Computed values

Within r2SCAN, YMg2Al2 in I4/mmm is found to have a nearest neighbours (Al–Al) of 2.47 Å, a nearest neighbours (Mg–Al) of 2.81 Å and a nearest neighbours (Y–Al) of 3.28 Å.
Mg5Pd6Bi in Cmmm was studied in r2SCAN, where its nearest neighbours (Mg–Pd) equals 2.71 Å and its nearest neighbours (Pd–Bi) equals 2.84 Å.
Ti6Zn7 in R-3m was studied in r2SCAN, where its nearest neighbours (Ti–Ti) equals 2.44 Å, its nearest neighbours (Zn–Zn) equals 2.47 Å and its nearest neighbours (Ti–Zn) equals 2.79 Å.
Within r2SCAN, CaPd4ZnSb2 in R-3m is found to have a nearest neighbours (Pd–Zn) of 2.48 Å, a nearest neighbours (Pd–Sb) of 2.61 Å and a nearest neighbours (Ca–Pd) of 3.22 Å.
Ba3Fe2TiO9 in P-3m1, No. 164 was studied in r2SCAN+U, where its nearest neighbours (Ti–O) equals 1.87 Å, its nearest neighbours (Fe–O) equals 1.89 Å and its nearest neighbours (Ba–O) equals 2.83 Å.
Within r2SCAN, Mn3N4 in Pnma, No. 62 is found to have a nearest neighbours (Mn–N) of 1.79 Å.
Within r2SCAN+rVV10, PbHCl3 in P-1, No. 2 is found to have a nearest neighbours (H–Cl) of 1.33 Å and a nearest neighbours (Pb–Cl) of 2.71 Å.
Na3Ca2RhO6 in C2/m, No. 12 was studied in r2SCAN, where its nearest neighbours (Rh–O) equals 1.94 Å, its nearest neighbours (Ca–O) equals 2.31 Å and its nearest neighbours (Na–O) equals 2.34 Å.
Within r2SCAN+rVV10, C10H8ClN3O2Zn in P-1, No. 2 is found to have a nearest neighbours (C–H) of 1.08 Å, a nearest neighbours (C–O) of 1.23 Å, a nearest neighbours (C–N) of 1.34 Å, a nearest neighbours (N–N) of 1.34 Å, a nearest neighbours (Zn–O) of 1.95 Å and a nearest neighbours (Zn–Cl) of 2.24 Å.
Zn3Po2Se in Cc, No. 9 was studied in r2SCAN+rVV10, where its nearest neighbours (Zn–Se) equals 2.46 Å and its nearest neighbours (Zn–Po) equals 2.70 Å.
Within r2SCAN, CaZnSn in Pnma is found to have a nearest neighbours (Zn–Sn) of 2.73 Å and a nearest neighbours (Ca–Zn) of 3.14 Å.
Within r2SCAN, Hf6SnC in R-3, No. 148 is found to have a nearest neighbours (Hf–C) of 2.25 Å and a nearest neighbours (Hf–Sn) of 3.10 Å.
Within r2SCAN, Fe3Al4 in C2/m, No. 12 is found to have a nearest neighbours (Fe–Al) of 2.42 Å and a nearest neighbours (Fe–Fe) of 2.50 Å.
La2In5Ga in Amm2 was studied in r2SCAN, where its nearest neighbours (In–Ga) equals 3.04 Å, its nearest neighbours (In–In) equals 3.06 Å, its nearest neighbours (La–In) equals 3.32 Å and its nearest neighbours (La–Ga) equals 3.33 Å.
Within r2SCAN, Ca2MgPtO6 in C2/m, No. 12 is found to have a nearest neighbours (Pt–O) of 1.94 Å, a nearest neighbours (Mg–O) of 2.03 Å and a nearest neighbours (Ca–O) of 2.31 Å.
CaLaNi2Ge4 in Amm2, No. 38 was studied in r2SCAN, where its nearest neighbours (Ni–Ge) equals 2.32 Å, its nearest neighbours (Ca–Ge) equals 3.16 Å and its nearest neighbours (La–Ge) equals 3.19 Å.
Within r2SCAN+rVV10, Ba6RhAs2Br3 in C2/m, No. 12 is found to have a nearest neighbours (Ba–Rh) of 3.08 Å, a nearest neighbours (Ba–As) of 3.21 Å and a nearest neighbours (Ba–Br) of 3.45 Å.
Within r2SCAN, Sc4MgIr5 in P4/mmm, No. 123 is found to have a nearest neighbours (Mg–Ir) of 2.72 Å and a nearest neighbours (Sc–Ir) of 2.73 Å.
Mg2Rh5ZnSi2 in P4/mbm, No. 127 was studied in r2SCAN, where its nearest neighbours (Rh–Si) equals 2.30 Å, its nearest neighbours (Rh–Zn) equals 2.60 Å and its nearest neighbours (Mg–Si) equals 2.68 Å.
AgIn2Bi in R3m was studied in r2SCAN+rVV10, where its nearest neighbours (Ag–In) equals 2.86 Å and its nearest neighbours (Ag–Bi) equals 3.02 Å.
Within r2SCAN+rVV10, Sr3SbP in P2_1/c, No. 14 is found to have a nearest neighbours (Sr–P) of 2.98 Å and a nearest neighbours (Sr–Sb) of 3.32 Å.
Within r2SCAN, PbRh2(SeO3)4 in P1 is found to have a nearest neighbours (Se–O) of 1.69 Å, a nearest neighbours (Rh–O) of 2.01 Å and a nearest neighbours (Pb–O) of 2.48 Å.
ScCuSn2 in Cmcm, No. 63 was studied in r2SCAN, where its nearest neighbours (Cu–Sn) equals 2.44 Å and its nearest neighbours (Sc–Sn) equals 3.18 Å.
Within r2SCAN, BaBiF5 in Pbcm, No. 57 is found to have a nearest neighbours (Bi–F) of 2.09 Å and a nearest neighbours (Ba–F) of 2.64 Å.
PtInSn in F-43m, No. 216 was studied in r2SCAN, where its nearest neighbours (Pt–In) equals 2.78 Å and its nearest neighbours (Pt–Sn) equals 2.78 Å.
Within r2SCAN, CsLaMo2O8 in P-3m1, No. 164 is found to have a nearest neighbours (Mo–O) of 1.72 Å, a nearest neighbours (La–O) of 2.40 Å and a nearest neighbours (Cs–O) of 3.26 Å.
Sn4(PO4)3 in R3c was studied in r2SCAN, where its nearest neighbours (P–O) equals 1.53 Å and its nearest neighbours (Sn–O) equals 2.05 Å.
Within r2SCAN, CaYPd2Ga2 in P-3m1 is found to have a nearest neighbours (Pd–Ga) of 2.55 Å, a nearest neighbours (Y–Pd) of 3.04 Å and a nearest neighbours (Ca–Ga) of 3.21 Å.
Sr6Zn5Al in Cmmm, No. 65 was studied in r2SCAN, where its nearest neighbours (Sr–Zn) equals 3.32 Å and its nearest neighbours (Sr–Al) equals 3.39 Å.
Within r2SCAN, Na3NpF7 in Cm, No. 8 is found to have a nearest neighbours (Np–F) of 2.18 Å and a nearest neighbours (Na–F) of 2.26 Å.
Within r2SCAN+rVV10, CsScTeSe in R3m, No. 160 is found to have a nearest neighbours (Sc–Se) of 2.77 Å, a nearest neighbours (Sc–Te) of 2.93 Å and a nearest neighbours (Cs–Se) of 3.54 Å.
La2Co3Ge5 in Ibam was studied in r2SCAN, where its nearest neighbours (Co–Ge) equals 2.37 Å and its nearest neighbours (La–Ge) equals 2.98 Å.